DFT results

harmonic transition-state theory on r2SCAN+rVV10//rev-vdW-DF2 run on reaction NiCp(NO)* → Ni(cyclo[CCHCHCHCH])(NO)* + H* on Si-terminated NiSi2(111) precovered with 7.8 H per nm², A = 1.15 nm² (remark: the same calculation in rev-vdW-DF2 missed its lab check on clean surfaces' barriers; the layer rearranges into a higher form than its reference, and a lower one may exist; the surface itself rearranges; may be too fast, as any rise to the separated fragments isn't counted) finished: log10(k_f/s⁻¹) at 200 °C = -3.4, log10(k_f/s⁻¹) at 300 °C = -0.6, log10(k_f/s⁻¹) at 400 °C = 1.4
harmonic transition-state theory on optB88-vdW//rev-vdW-DF2 run on decomposition of AlH2(CH3O)* to AlH2* + CH3O* on D0₂₃-structured (I4/mmm) ZrAl3(110) with Al termination (remark: the same calculation in rev-vdW-DF2 missed its lab check on barriers) finished: log10(k_f/s⁻¹) at 200 °C = 5.0, log10(k_f/s⁻¹) at 300 °C = 6.3, log10(k_f/s⁻¹) at 400 °C = 7.3, log₁₀(k_−1/s⁻¹), reverse step, per site with θ = 1 for each reacting adsorbate, T = 300 °C = 8.6, log10 of the reaction probability per incident gas molecule at 300 °C = 0.0
harmonic transition-state theory on optB88-vdW//rev-vdW-DF2 run on reaction Ir(CH2CHCHCH2)(Cp)* → Ir(CH2CHCHCH)(Cp)* + H* on Ir(100) (remark: the same calculation in rev-vdW-DF2 missed its lab check on barriers) finished: log10(k_f/s⁻¹) at 200 °C = 0.8, log10(k_f/s⁻¹) at 300 °C = 3.0, log10(k_f/s⁻¹) at 400 °C = 4.5, log₁₀(k_−1/s⁻¹), reverse step, per site with θ = 1 for each reacting adsorbate, T = 300 °C = -29.5, log10 of the reaction probability per incident gas molecule at 300 °C = -1.7
harmonic transition-state theory on rev-vdW-DF2 run on reaction Mo(PhEt)2* → Mo(cyclo[C(CHCH3)CHCHCHCHCH])(PhEt)* + H* on Mo(110) precovered with 9.1 H per nm², 1.75 nm² cell, PhEt: ethylbenzene (remark: this method missed its lab check on clean surfaces' barriers; may be too fast, as any rise to the separated fragments isn't counted) finished: log10(k_f/s⁻¹) at 200 °C = 11.1